{"formula": "Zr2CuAl8", "sg": "P4/mmm, tetragonal", "xc": "DFT (r2SCAN)", "elastic constant (C11) [GPa]": 186, "elastic constant (C12) [GPa]": 43.8, "elastic constant (C13) [GPa]": 85.8, "elastic constant (C33) [GPa]": 158, "elastic constant (C44) [GPa]": 66.6, "elastic constant (C66) [GPa]": 75.7}
{"formula": "Ag4TeO5", "sg": "I4/m, tetragonal", "xc": "DFT (r2SCAN)", "elastic constant (C11) [GPa]": 116, "elastic constant (C12) [GPa]": 58.5, "elastic constant (C13) [GPa]": 76.5, "elastic constant (C33) [GPa]": 231, "elastic constant (C44) [GPa]": 29.0, "elastic constant (C66) [GPa]": 31.8}
{"formula": "uranium trisilicide", "sg": "Pm-3m, cubic", "xc": "DFT (r2SCAN)", "elastic constant (C11) [GPa]": 229, "elastic constant (C12) [GPa]": 68.7, "elastic constant (C44) [GPa]": 110}
{"formula": "Ag3Bi", "sg": "Pmmn, orthorhombic", "xc": "DFT (r2SCAN)", "elastic constant (C11) [GPa]": 118, "elastic constant (C12) [GPa]": 65.5, "elastic constant (C13) [GPa]": 69.0, "elastic constant (C22) [GPa]": 109, "elastic constant (C23) [GPa]": 62.4, "elastic constant (C33) [GPa]": 76.3}
{"formula": "Mn2Rh6B", "sg": "Fm-3m", "xc": "DFT (r2SCAN)", "elastic constant (C11) [GPa]": 324, "elastic constant (C12) [GPa]": 160, "elastic constant (C44) [GPa]": 103}
{"formula": "Sn2TeS3", "sg": "C2/m, monoclinic", "xc": "r2SCAN+rVV10", "elastic constant (C44) [GPa]": 40.0, "elastic constant (C55) [GPa]": 8.6, "elastic constant (C66) [GPa]": 8.3, "elastic constant (C15) [GPa]": 0.3, "elastic constant (C25) [GPa]": -0.8, "elastic constant (C35) [GPa]": 1.1}
{"formula": "NaMnCrF6", "sg": "P321", "xc": "r2SCAN+U", "elastic constant (C11) [GPa]": 98.7, "elastic constant (C12) [GPa]": 48.2, "elastic constant (C13) [GPa]": 47.0, "elastic constant (C33) [GPa]": 63.0, "elastic constant (C44) [GPa]": 25.5, "elastic constant (C14) [GPa]": -1.7}
{"formula": "Ti2Pd6Pt", "sg": "C2/m, monoclinic", "xc": "DFT (r2SCAN)", "elastic constant (C46) [GPa]": 6.0}
{"formula": "AgAu4Sn", "sg": "C2/m", "xc": "DFT (r2SCAN)", "elastic constant (C46) [GPa]": -4.2}
{"formula": "VMo11", "sg": "Immm", "xc": "DFT (r2SCAN)", "elastic constant (C11) [GPa]": 423, "elastic constant (C12) [GPa]": 158, "elastic constant (C13) [GPa]": 220, "elastic constant (C22) [GPa]": 487, "elastic constant (C23) [GPa]": 156, "elastic constant (C33) [GPa]": 424}
{"formula": "LiSbS2", "sg": "R-3, rhombohedral", "xc": "DFT (r2SCAN)", "elastic constant (C15) [GPa]": -3.4}
{"formula": "KGaSe2", "sg": "C2/c", "xc": "r2SCAN+rVV10", "elastic constant (C11) [GPa]": 48.2, "elastic constant (C12) [GPa]": 25.9, "elastic constant (C13) [GPa]": 19.0, "elastic constant (C22) [GPa]": 48.1, "elastic constant (C23) [GPa]": 18.9, "elastic constant (C33) [GPa]": 47.9}